compound; space group; system; functional; remark; product of bulk resistivity and electron mean free path for current along a, with constant mean free path [×10⁻¹⁶ Ω m²]; product of bulk resistivity and electron mean free path for current along b, with constant mean free path [×10⁻¹⁶ Ω m²]; (ρ₀λ)_c, constant mean free path [×10⁻¹⁶ Ω m²]; ρλ averaged over directions at constant λ [×10⁻¹⁶ Ω m²]
CoYSi2; #63; -; LAK; not checked against measurements; 11.2; 34.3; 8.69; 12.8
Sc3OsC4; Immm; -; LAK; "not checked against measurements; the lattice has imaginary phonons at 295 K in one or more functionals"; 29.9; 8.71; 68.3; 18.4
InNi2Lu2; #65; axes labelled so that a is shorter than b; DFT-HSE06; not checked against measurements; 9.74; 27.8; 11.2; 13.2
Ta3B4; #71; -; RPBE; not checked against measurements; 9.03; 11.0; 12.7; 10.7